When Li<sub>2</sub>ScHO<sub>2</sub> (P-3m1) is calculated with DFT-HSE06, the calculated band gap is 4.4 eV.
When Nd<sub>2</sub>Zn<sub>6</sub>Ge<sub>3</sub> (P-62m) is calculated with PBEsol, quasi-harmonic to first order, the mean linear thermal expansion at 300 K by PBEsol is 16.3 10⁻⁶/K, the mean linear thermal expansion from 300 to 1000 K by PBEsol is 16.8 10⁻⁶/K, the mean Grüneisen parameter at 300 K by PBEsol is 1.92 and the thermal pressure coefficient at 300 K by PBEsol is 4.22 MPa/K.
We ran r²SCAN+rVV10 on Be<sub>5</sub>SiAs<sub>2</sub>Se<sub>4</sub> (P-4m2) and found that its net moment is 0.0 μB/atom.
We ran DD-r²SCANH with spin-orbit coupling on RhSnSbO<sub>6</sub> (P4<sub>2</sub>nm) and found that its excess of the least direct gap over the band gap by DD-r2SCANH is 0.12 eV.
When CoN (F-43m) is calculated with DFT-HSE06, the calculated band gap is 0.0 eV.
We ran DFT-HSE06 on BaBi<sub>2</sub>O<sub>4</sub> (C2/m) and found that its calculated band gap is 3.7 eV.
When CuSi<sub>2</sub> (Cmce) is calculated with optB86b-vdW, the density is 4.53 g/cm³, the energy above competing phases is 214 meV/atom and the states at Fermi level is 0.30 per eV per atom.
We ran r²SCAN+rVV10 on InSbS (Pbam) and found that its bulk modulus is 24 GPa.